Simulation summary

When LaLuSe3 in No. 63 is calculated with vdW-DF3-opt2, the density ρ is 6.97 g cm⁻³ and the energy relative to competing phases is -15 meV/atom. When ThCr2Si2-type LaNi2As2 is calculated with r2SCAN, the density ρ is 7.77 g cm⁻³, the E_coh per atom is 4.69 eV atom⁻¹ and the electronic density of states at the Fermi level N(EF) is 0.50 per eV per atom. We ran PBE on CsCl-type NdTl and found that its density ρ is 9.69 g cm⁻³, its energy relative to competing phases is -37 meV/atom and its electronic density of states at the Fermi level N(EF) is 0.68 per eV per atom. We ran r2SCAN+rVV10 on Rb3TaTe5 in P63/m and found that its density ρ is 5.51 g cm⁻³, its energy relative to competing phases is 28 meV/atom, its E_coh per atom is 3.44 eV atom⁻¹ and its electronic density of states at the Fermi level N(EF) is 0.44 per eV per atom. We ran r2SCAN on LuVB4 in Cmmm and found that its density ρ is 7.78 g cm⁻³, its energy relative to competing phases is -15 meV/atom, its E_coh per atom is 6.42 eV atom⁻¹ and its electronic density of states at the Fermi level N(EF) is 0.15 per eV per atom. When CoPt2Hf3Se12 in P-31m is calculated with r2SCAN+rVV10, the density ρ is 7.94 g cm⁻³, the energy relative to competing phases is 34 meV/atom, the E_coh per atom is 4.82 eV atom⁻¹ and the electronic density of states at the Fermi level N(EF) is 0.22 per eV per atom. We ran r2SCAN+rVV10 on LaSeBr in No. 61 and found that its density ρ is 5.25 g cm⁻³ and its energy relative to competing phases is 21 meV/atom. When ZrCd3 in No. 221 is calculated with r2SCAN, the density ρ is 8.43 g cm⁻³, the E_coh per atom is 2.36 eV atom⁻¹ and the electronic density of states at the Fermi level N(EF) is 0.76 per eV per atom. We ran r2SCAN on CaTiN2 in No. 129 and found that its density ρ is 3.58 g cm⁻³, its energy relative to competing phases is -92 meV/atom and its E_coh per atom is 5.73 eV atom⁻¹. We ran r2SCAN+rVV10 on cubic K3Bi in No. 225 and found that its density ρ is 3.49 g cm⁻³, its energy relative to competing phases is -111 meV/atom and its E_coh per atom is 1.83 eV atom⁻¹. In the lab, K3Bi (hexagonal, P63/mmc) shows a density of 2.98 g/cm³ (calculated (X-ray) density). We ran r2SCAN on LiYbAs in No. 187 and found that its density ρ is 6.95 g cm⁻³, its energy relative to competing phases is 148 meV/atom and its E_coh per atom is 3.22 eV atom⁻¹. We ran r2SCAN on LuZr4Pb3Se in No. 162 and found that its density ρ is 9.98 g cm⁻³, its energy relative to competing phases is 59 meV/atom, its E_coh per atom is 4.90 eV atom⁻¹ and its electronic density of states at the Fermi level N(EF) is 0.41 per eV per atom. When LuOBr in No. 129 is calculated with r2SCAN+D4, the density ρ is 7.59 g cm⁻³ and the energy relative to competing phases is 16 meV/atom. We ran r2SCAN on NiAl2 in Fm-3m and found that its density ρ is 4.18 g cm⁻³, its E_coh per atom is 4.39 eV atom⁻¹ and its electronic density of states at the Fermi level N(EF) is 0.415 per eV per atom. When ordered Cs0.75Li0.25Pb in No. 63 is calculated with PBE, the density ρ is 5.22 g cm⁻³, the energy relative to competing phases is 36 meV/atom, the E_coh per atom is 2.18 eV atom⁻¹ and the electronic density of states at the Fermi level N(EF) is 0.03 per eV per atom. We ran r2SCAN on YCo in No. 221 (nonmagnetic calculation) and found that its density ρ is 6.67 g cm⁻³, its E_coh per atom is 4.35 eV atom⁻¹ and its electronic density of states at the Fermi level N(EF) is 0.66 per eV per atom. We ran r2SCAN on CmTlPb2Po4 in No. 119 and found that its density ρ is 9.54 g cm⁻³ and its E_coh per atom is 3.11 eV atom⁻¹. When TcO(SO4) in No. 15 is calculated with r2SCAN, the density ρ is 3.97 g cm⁻³ and the E_coh per atom is 4.71 eV atom⁻¹. We ran r2SCAN+U on ScCrO2 in No. 166 and found that its density ρ is 4.03 g cm⁻³ and its energy relative to competing phases is 197 meV/atom. When Ba4Fe3HfO12 in No. 160 is calculated with r2SCAN, the density ρ is 6.59 g cm⁻³, the energy relative to competing phases is 21 meV/atom and the E_coh per atom is 5.72 eV atom⁻¹. We ran r2SCAN on BaB2O3F2 in No. 30 and found that its density ρ is 4.73 g cm⁻³, its energy relative to competing phases is 44 meV/atom and its E_coh per atom is 6.25 eV atom⁻¹. When Fe3Ge in Pm-3m is calculated with r2SCAN, the density ρ is 8.11 g cm⁻³, the E_coh per atom is 4.54 eV atom⁻¹ and the electronic density of states at the Fermi level N(EF) is 0.347 per eV per atom. We ran r2SCAN on RbCuHfS3 in No. 63 and found that its density ρ is 5.24 g cm⁻³, its energy relative to competing phases is -98 meV/atom and its E_coh per atom is 4.80 eV atom⁻¹. When NiSiP in No. 14 is calculated with PBE, the density ρ is 4.80 g cm⁻³, the energy relative to competing phases is 49 meV/atom, the E_coh per atom is 4.62 eV atom⁻¹ and the electronic density of states at the Fermi level N(EF) is 0.14 per eV per atom.